Calculated properties

We ran r2SCAN+rVV10 on the reaction OH* + EtSH → SEt* + H2O (surface group's replacement) on hydroxylated cubic bixbyite In2O3(111) with 3.4 bridging OH groups per nm² (1.78 nm² cell) (remark: the saddle covers only a later part of the step) and found that its zero-point correction to the activation barrier (from the start of the path) is 0.00 eV and its zero-point correction to the transition-state energy (relative to the separated reactants) is 0.10 eV.
When the etch step (*O)SiF3 + HCl(g) → *OH + SiClF3(g) (HCl breaking the last Si-O back bond; once the site has reacted with 2 HF) on α-cristobalite SiO2(101) with 4.9 Q3 silanols per nm² (1.63 nm² cell) is calculated with r2SCAN+rVV10, the zero-point correction to the activation barrier (from the adsorbed state) is -0.03 eV, the zero-point correction to the transition-state energy (relative to the separated reactants) is 0.03 eV, the zero-point correction to the adsorption energy before reaction is 0.06 eV and the zero-point correction to the reaction energy (from the separated reactants to the separated products) is 0.12 eV.
When the reaction AsH3(g) → AsH2* + H* (dissociative adsorption) at the two atoms of one dimer (bare Ge and bare Ge) on Ge0.875Sn0.125 (001) 2x1, clean, fully strained to Ge, in-plane strain −1.9% (2.56 nm² cell) is calculated with r2SCAN+rVV10 (remark: one random arrangement of the alloy), the zero-point correction to the activation barrier (from the adsorbed state) is -0.09 eV, the zero-point correction to the transition-state energy (relative to the separated reactants) is -0.03 eV, the zero-point correction to the adsorption energy before reaction is 0.06 eV and the zero-point correction to the reaction energy (from the separated reactants to the product) is 0.04 eV.
When the etch step (*Si)SiF3 + HF(g) + NH3(g) → *SiH + NH3(g) + SiF4(g) (HF breaking the last Si-Si back bond, with NH3 as the proton's relay; once the site has reacted with 2 HF) on Si(111) covered by 1 ML H (one per top Si atom) (1.15 nm² cell) is calculated with r2SCAN+rVV10, the zero-point correction to the activation barrier (from the adsorbed state) is 0.08 eV, the zero-point correction to the transition-state energy (relative to the separated reactants) is 0.24 eV, the zero-point correction to the co-adsorption energy of both molecules before reaction is 0.15 eV and the zero-point correction to the reaction energy (from the separated reactants to the separated products) is 0.02 eV.
When the etch step (*N)2(*NH)Si(CH3) + H2O(g) → (*N)2Si(CH3)(OH)···*NH2 (H2O adding across the Si-N back bond (to *NH)) on (0001) surface of β-Si3N4 terminated by NH2 (6.0 nm⁻²) and NH (6.0 nm⁻²) (1.50 nm² cell) is calculated with r2SCAN+rVV10, the zero-point correction to the activation barrier (from the adsorbed state) is -0.08 eV, the zero-point correction to the transition-state energy (relative to the separated reactants) is 0.02 eV, the zero-point correction to the adsorption energy before reaction is 0.1 eV and the zero-point correction to the reaction energy (from the separated reactants to the product) is 0.16 eV.
When the reaction C (second layer) + Si (top layer) → C (top layer) + Si (second layer) (direct exchange between the top two layers; the two bonded atoms swap places directly, with no adatom or vacancy to help) on Cl-terminated Si(001)-(2×1) under +3.0% in-plane strain (2.51 nm² cell) is calculated with r2SCAN+rVV10, the zero-point correction to the activation barrier is -0.02 eV and the zero-point correction to the reaction energy is 0.00 eV.
When the reaction Cl* + H* → HCl(g) (recombinative desorption) at neighbouring atoms of two dimers in one row (Ge-Cl and Ge-H) on otherwise clean Ge(001)-2x1 strained in plane by −3.0% (2.41 nm² cell) is calculated with r2SCAN+rVV10, the zero-point correction to the activation barrier is -0.06 eV.
When the reaction PH2C(CH3)3(g) → PHC(CH3)3* + H* (dissociative adsorption; PHC(CH3)3 goes to the In atom and H to the P atom) at two top atoms that surface each other across a trough (bare In and bare P) on pristine (110) facet of InP (1.47 nm² cell) is calculated with r2SCAN+rVV10, the zero-point correction to the activation barrier (from the adsorbed state) is -0.11 eV, the zero-point correction to the transition-state energy (relative to the separated reactants) is -0.09 eV, the zero-point correction to the adsorption energy before reaction is 0.02 eV and the zero-point correction to the reaction energy (from the separated reactants to the product) is -0.02 eV.
We ran r2SCAN+rVV10 on the reaction O-SiMe3* + NH3 → O-H* + SiMe3(NH2) (inhibitor's displacement; following O-H* + SiMe3(NMe2) → O-SiMe3* + HNMe2; the grafted Si is bonded to one O of the surface) on hydroxylated α-Al2O3(0001) with 15.3 bridging OH/nm² (1.37 nm² cell) and found that its zero-point correction to the activation barrier (from the adsorbed state) is 0.04 eV, its zero-point correction to the transition-state energy (relative to the separated reactants) is 0.12 eV, its zero-point correction to the adsorption energy before reaction is 0.08 eV and its zero-point correction to the reaction energy (from the separated reactants to the separated products) is -0.02 eV.
When the reaction H* + H* → H2(g) (recombinative desorption) at neighbouring atoms of two dimers in one row (Si-H and Sn-H) on H-covered Si(001)-2×1 (2.36 nm² cell) is calculated with r2SCAN+rVV10, the zero-point correction to the activation barrier is -0.05 eV and the zero-point correction to the reaction energy (to the separated products) is -0.13 eV.
We ran r2SCAN+rVV10 on the reaction HfCl4 → HfCl3* + Cl* (dissociative adsorption) on clean GaN(10-10) (0.99 nm² cell) and found that its zero-point correction to the activation barrier (from the adsorbed state) is -0.01 eV, its zero-point correction to the transition-state energy (relative to the separated reactants) is 0.02 eV, its zero-point correction to the adsorption energy before reaction is 0.03 eV and its zero-point correction to the reaction energy (from the separated reactants to the product) is 0.02 eV.
When the reaction Hf(NMe2)3* → Hf(NMe2)2* + NMe2* (further dissociation; following Hf(NMe2)4 → Hf(NMe2)3* + NMe2*; the grafted Hf is bonded to three O of the surface) on bare monoclinic HfO2(-111) (1.31 nm² cell) is calculated with r2SCAN+rVV10, the zero-point correction to the activation barrier is -0.02 eV and the zero-point correction to the reaction energy is -0.02 eV.
We ran r2SCAN+rVV10 on the reaction Si2H6(g) → Si2H5* + H* (dissociative adsorption) at the two atoms of one dimer (bare Si and bare Si) on clean Si(001)-2×1, with one P atom just under the site (2.36 nm² cell) and found that its zero-point correction to the activation barrier (from the adsorbed state) is -0.03 eV, its zero-point correction to the transition-state energy (relative to the separated reactants) is -0.01 eV, its zero-point correction to the adsorption energy before reaction is 0.02 eV and its zero-point correction to the reaction energy (from the separated reactants to the product) is 0.05 eV.
We ran r2SCAN+rVV10 on the reaction O-H* + Ti(OiPr)4 → O-Ti(OiPr)3* + iPrOH (first ligand exchange) on amorphous Ta2O5 with 4.7 OH per nm² (1.27 nm² cell) (remark: one patch of a glass that a learned potential made) and found that its zero-point correction to the activation barrier (from the adsorbed state) is -0.11 eV, its zero-point correction to the transition-state energy (relative to the separated reactants) is -0.07 eV, its zero-point correction to the adsorption energy before reaction is 0.04 eV and its zero-point correction to the reaction energy (from the separated reactants to the separated products) is 0.04 eV.
We ran r2SCAN+rVV10 on the reaction As (adatom) + Si (top layer) → As (top layer) + Si (adatom) (an adatom's exchange into the top layer) on clean silicon (001) 2×1 surface under an equibiaxial in-plane strain of −3.0% (2.22 nm² cell) (remark: a bare dimer is flat rather than buckled in some state) and found that its zero-point correction to the activation barrier is -0.02 eV and its zero-point correction to the reaction energy is -0.01 eV.
When the etch step (*Ge)(*GeH)(*Si)Si(OH) + HBr(g) → (*Ge)(*GeH)(*Si)SiBr + H2O(g) (HBr replacing OH) on dimerized Si0.5Ge0.5(100) with OH at the Si end and H at the Ge end of each dimer, on alternating sides of the row (at the Si that starts bonded to O at 1.66, Si at 2.36, Ge at 2.40 and Ge at 2.47 Å, whose 1.66 Å bond breaks, 1.22 nm² cell) is calculated with r2SCAN+rVV10 (remark: one random arrangement of the alloy), the zero-point correction to the activation barrier (from the adsorbed state) is 0.09 eV, the zero-point correction to the transition-state energy (relative to the separated reactants) is 0.14 eV, the zero-point correction to the adsorption energy before reaction is 0.05 eV and the zero-point correction to the reaction energy (from the separated reactants to the separated products) is 0.07 eV.
When the etch step HF(g) → F (on 3 Re) + H (on 3 Re) (HF breaking its H-F bond) on (0001)-oriented rhenium with a clean surface (1.05 nm² cell) is calculated with r2SCAN+rVV10, the zero-point correction to the activation barrier (from the adsorbed state) is -0.13 eV, the zero-point correction to the transition-state energy (relative to the separated reactants) is -0.10 eV, the zero-point correction to the adsorption energy before reaction is 0.03 eV and the zero-point correction to the reaction energy (from the separated reactants to the product) is -0.01 eV.
When the etch step *RuO2 + *Cl → RuO2Cl(g) (the Ru is an adatom, and takes Cl from the terrace) on Ru(0001) with 4.0 Cl per nm² on its terrace (1.01 nm² cell) is calculated with r2SCAN+rVV10, the zero-point correction to the activation barrier is -0.01 eV.
We ran r2SCAN+rVV10 on the etch step *AlF + *N + HF(g) + H2O(g) → *AlF-F + *N-H + H2O(g) (HF splitting its H-F bond over AlF and N, with H2O as the proton's relay) on AlN(0001), with three F for every four top Al atoms (at a site with one N that starts bonded to Al at 1.91, Al at 1.93, Al at 1.94 and Al at 1.95 Å, 1.00 nm² cell) (remark: other bonds change too; the polar slab has an unscreened field; the saddle covers only a later part of the step) and found that its zero-point correction to the activation barrier (from the adsorbed state) is -0.07 eV and its zero-point correction to the transition-state energy (relative to the separated reactants) is 0.14 eV.
When the reaction SiMe3(NMe2) → SiMe3* + NMe2* (dissociative adsorption) on molybdenum (110) surface with half a monolayer of oxygen adsorbed in three-fold hollows in a (2×1) pattern (1.12 nm² cell) is calculated with r2SCAN+rVV10, the zero-point correction to the activation barrier (from the adsorbed state) is -0.03 eV, the zero-point correction to the transition-state energy (relative to the separated reactants) is -0.04 eV, the zero-point correction to the adsorption energy before reaction is -0.02 eV and the zero-point correction to the reaction energy (from the separated reactants to the product) is -0.01 eV.
We ran r2SCAN+rVV10 on the reaction C2H5* → H* + C2H4(g) (β-hydride elimination; the group's β H atom goes to a surface As atom that is bonded to its site) at two bonded surface atoms (Al-C2H5 and bare As) on otherwise unpassivated AlAs(110) surface (1.36 nm² cell) and found that its zero-point correction to the activation barrier is -0.19 eV and its zero-point correction to the reaction energy (to the separated products) is -0.16 eV.